Crystal; Symmetry; Theory; Result
YCu5In7; Imm2; r²SCAN; "interband imaginary permittivity ε″ at 3 eV 14; interband imaginary permittivity ε″ at 5 eV 5.4"
tetragonal SrMg2Si2; No. 139; r²SCAN; "interband imaginary permittivity ε″ at 3 eV 15; interband imaginary permittivity ε″ at 5 eV 6.7"
Ba2Ag5GaAl4; Amm2; r²SCAN; "interband imaginary permittivity ε″ at 3 eV 14; interband imaginary permittivity ε″ at 5 eV 4.6"
tetragonal NiPt3Cu12; No. 123; r²SCAN; "interband imaginary permittivity ε″ at 3 eV 10; interband imaginary permittivity ε″ at 5 eV 5.2"
orthorhombic Sc2Os5B4; No. 55; r²SCAN; "interband imaginary permittivity ε″ at 3 eV 24; interband imaginary permittivity ε″ at 5 eV 15"
cubic TmHg; No. 221; r²SCAN; "interband imaginary permittivity ε″ at 0.5 eV 21; interband imaginary permittivity ε″ at 0.75 eV 13; interband imaginary permittivity ε″ at 1 eV 12; interband imaginary permittivity ε″ at 1.25 eV 15; interband imaginary permittivity ε″ at 1.5 eV 16; interband imaginary permittivity ε″ at 2 eV 16"
tetragonal Hf2NiAu3; No. 99; r²SCAN; "interband imaginary permittivity ε″ at 0.5 eV 12; interband imaginary permittivity ε″ at 0.75 eV 12; interband imaginary permittivity ε″ at 1 eV 16; interband imaginary permittivity ε″ at 1.25 eV 15; interband imaginary permittivity ε″ at 1.5 eV 14; interband imaginary permittivity ε″ at 2 eV 15"
orthorhombic VW2B4; No. 71; r²SCAN; "interband imaginary permittivity ε″ at 3 eV 11; interband imaginary permittivity ε″ at 5 eV 11"
hexagonal La2Tc2Cl; No. 194; r²SCAN+rVV10; "interband imaginary permittivity ε″ at 0.5 eV 12; interband imaginary permittivity ε″ at 0.75 eV 28; interband imaginary permittivity ε″ at 1 eV 28; interband imaginary permittivity ε″ at 1.25 eV 17; interband imaginary permittivity ε″ at 1.5 eV 20; interband imaginary permittivity ε″ at 2 eV 13"
hexagonal YbCo6Ge6; No. 191; r²SCAN; "interband imaginary permittivity ε″ at 3 eV 15; interband imaginary permittivity ε″ at 5 eV 13"
Zr6Tl2H; Fm-3m; r²SCAN; "interband imaginary permittivity ε″ at 0.5 eV 72; interband imaginary permittivity ε″ at 0.75 eV 61; interband imaginary permittivity ε″ at 1 eV 47; interband imaginary permittivity ε″ at 1.25 eV 37; interband imaginary permittivity ε″ at 1.5 eV 30; interband imaginary permittivity ε″ at 2 eV 20"
Sc3AgO; I4/mcm; r²SCAN; "interband imaginary permittivity ε″ at 3 eV 11; interband imaginary permittivity ε″ at 5 eV 6.4"
monoclinic La3Ni3Si; No. 12; r²SCAN; "interband imaginary permittivity ε″ at 0.5 eV 75; interband imaginary permittivity ε″ at 0.75 eV 48; interband imaginary permittivity ε″ at 1 eV 38; interband imaginary permittivity ε″ at 1.25 eV 28; interband imaginary permittivity ε″ at 1.5 eV 24; interband imaginary permittivity ε″ at 2 eV 18"
orthorhombic CeRuAl; No. 62; r²SCAN; "interband imaginary permittivity ε″ at 0.5 eV 63; interband imaginary permittivity ε″ at 0.75 eV 50; interband imaginary permittivity ε″ at 1 eV 35; interband imaginary permittivity ε″ at 1.25 eV 30; interband imaginary permittivity ε″ at 1.5 eV 30; interband imaginary permittivity ε″ at 2 eV 32"
orthorhombic ScZrZn4; No. 71; r²SCAN; "interband imaginary permittivity ε″ at 3 eV 9.0; interband imaginary permittivity ε″ at 5 eV 9.1"
orthorhombic Pd3Au2Ga8; No. 65; r²SCAN; "interband imaginary permittivity ε″ at 0.5 eV 89; interband imaginary permittivity ε″ at 0.75 eV 73; interband imaginary permittivity ε″ at 1 eV 50; interband imaginary permittivity ε″ at 1.25 eV 32; interband imaginary permittivity ε″ at 1.5 eV 25; interband imaginary permittivity ε″ at 2 eV 21"
orthorhombic RhCuGa2; No. 67; r²SCAN; "interband imaginary permittivity ε″ at 0.5 eV 8.1; interband imaginary permittivity ε″ at 0.75 eV 17; interband imaginary permittivity ε″ at 1 eV 22; interband imaginary permittivity ε″ at 1.25 eV 31; interband imaginary permittivity ε″ at 1.5 eV 33; interband imaginary permittivity ε″ at 2 eV 27"
monoclinic BaGeP; No. 11; r²SCAN+rVV10; "interband imaginary permittivity ε″ at 3 eV 5.9; interband imaginary permittivity ε″ at 5 eV 8.8"
tetragonal ordered Sr2Mg0.5Zn0.5; No. 123; r²SCAN; "interband imaginary permittivity ε″ at 0.5 eV 55; interband imaginary permittivity ε″ at 0.75 eV 29; interband imaginary permittivity ε″ at 1 eV 17; interband imaginary permittivity ε″ at 1.25 eV 16; interband imaginary permittivity ε″ at 1.5 eV 14; interband imaginary permittivity ε″ at 2 eV 5.3"
monoclinic Co3RhTe8; No. 12; r²SCAN+rVV10; "interband imaginary permittivity ε″ at 3 eV 10; interband imaginary permittivity ε″ at 5 eV 6.7"
monoclinic In3Te2Se2; No. 12; r²SCAN+rVV10; "interband imaginary permittivity ε″ at 0.5 eV 6.1; interband imaginary permittivity ε″ at 0.75 eV 5.5; interband imaginary permittivity ε″ at 1 eV 9.8; interband imaginary permittivity ε″ at 1.25 eV 6.7; interband imaginary permittivity ε″ at 1.5 eV 7.6; interband imaginary permittivity ε″ at 2 eV 7.2"
tetragonal V4WRu5; No. 123; r²SCAN; "interband imaginary permittivity ε″ at 0.5 eV 98; interband imaginary permittivity ε″ at 0.75 eV 52; interband imaginary permittivity ε″ at 1 eV 39; interband imaginary permittivity ε″ at 1.25 eV 41; interband imaginary permittivity ε″ at 1.5 eV 40; interband imaginary permittivity ε″ at 2 eV 34"
CaPdAg; Imma; r²SCAN; "interband imaginary permittivity ε″ at 3 eV 8.0; interband imaginary permittivity ε″ at 5 eV 4.0"
cubic Sc3SiC; No. 221; r²SCAN; "interband imaginary permittivity ε″ at 0.5 eV 0.00; interband imaginary permittivity ε″ at 0.75 eV 0.19; interband imaginary permittivity ε″ at 1 eV 3.5; interband imaginary permittivity ε″ at 1.25 eV 21; interband imaginary permittivity ε″ at 1.5 eV 19; interband imaginary permittivity ε″ at 2 eV 16"